DFT results

Task: estimate the r2SCAN+rVV10 result for CsAuC8 [Pmmm].
Answer: formation energy 0.00 eV/atom

Q: What does r²SCAN give for MgCr$_2$Pt$_9$ [P4/mmm]?
A: The shear modulus is 92 GPa and the Young's modulus is 243 GPa.

Task: estimate the r²SCAN result for OsIr [Pmma].
Answer: shear modulus 199 GPa and Young's modulus 512 GPa

Task: estimate the r2SCAN+rVV10 result for BaSc4ReOsSb [Cmcm].
Answer: formation energy -0.56 eV/atom